Simulation summary

gas-phase reaction WF6(PH3) → WF6 + PH3 by ωB97M-V//PBE0-D3(BJ) (remark: this method missed its lab check; a ligand is only loosely held) → bond strength as the dissociation enthalpy at T = 298 K 0.2 kJ/mol, ΔrG (298 K, 1 bar) -23 kJ/mol, ΔrG (500 K, 1 bar) -44 kJ/mol, ΔrG (700 K, 1 bar) -65 kJ/mol